First-principles data

compound & case & method & remark & quadrupole coupling C_Q of ⁶⁷Zn [MHz] & field-gradient asymmetry η \\
\hline
amorphous InGaZnO4 & Zn atom (bonded to 4 O; to 5 O without the defect; 1.80 Å from the defect) at an O vacancy (charge 0; the missing O was bonded to 1 In and 3 Zn; nearest metals In at 1.6 Å, Zn at 1.8 Å, Zn at 2.2 Å, Zn at 2.6 Å and In at 3.2 Å) & DFT-r2SCAN & such values missed their lab check; a learned potential made the glass & -12.3 & 0.82 \\